First-principles data

crystal & system & method & shortest adsorbate–surface Al–O distance [Å] & shortest adsorbate–surface O–Si distance [Å] & largest-magnitude change in Al-O bond length on adsorption (signed) [Å] & largest-magnitude change in C-O bond length on adsorption (signed) [Å] & largest-magnitude change in C-H bond length on adsorption (signed) [Å] \\
\hline
AlMe2(OiPr) adsorbed on α-cristobalite SiO2(101) with 4.9 F per nm² & intact molecule, surface coverage 0.61 nm^-2 & r2SCAN+rVV10 & 1.88 & 1.72 & 0.169 & 0.072 & -0.015 \\